When a freestanding sheet of antimony phosphide (#160) (1 layer) is calculated with r2SCAN+D3(BJ) (remark: doubtful), the electron affinity is 3.4 eV.
When a hafnium-on-zirconium substitution in CrTi2ZrN4 (#123) (1 in 4) is calculated with HISS, the net spin moment of the cell is 7.511 μB and the largest spin moment on one atom is 2.657 μB.
When Ca3Zn11 (#71) is calculated with SG4, the volume is 18 Å³ per atom.
We ran r2SCAN on Li2InSbSe4 (#119) and found that its energy of formation is -0.8 eV per atom.